Computed values

According to r2SCAN+U, Th3As4 (space group I-43d) has a formation energy of -1.55 eV/atom.

According to GGA-PBE, TiTaOs2 (space group P4/mmm) has a formation energy of -0.48 eV/atom.

At the r2SCAN+rVV10 level, Se11Br2 (space group C2) shows a formation energy of -0.02 eV/atom.

According to r²SCAN, Li2SrCa2 (space group I4/mmm) has a formation energy of 0.09 eV/atom.

According to r2SCAN+U+rVV10, Cs3FeCl4F2 (space group P4/mmm) has a formation energy of -2.21 eV/atom.

At the r2SCAN+rVV10 level, Cs4CdP2 (space group R-3m) shows a formation energy of -0.47 eV/atom.

At the r²SCAN level, IrOsO4 (space group Pmmm) shows a formation energy of -1.01 eV/atom.

According to r2SCAN+rVV10, Na3SbS4 (space group I-42m) has a formation energy of -0.88 eV/atom.

At the r²SCAN level, LiSeCN (space group Pnma) shows a formation energy of -0.32 eV/atom.

According to r²SCAN, Na2ZnSe2 (space group Ibam) has a formation energy of -1.11 eV/atom.

At the r²SCAN level, A-site-ordered perovskite EuCu3Fe4O12 shows a formation energy of -1.51 eV/atom.

According to GGA-PBE, lithium azide (LiN3) has a formation energy of -0.10 eV/atom. Measurements on it find a formation enthalpy of 10.8 kJ/mol (298 K).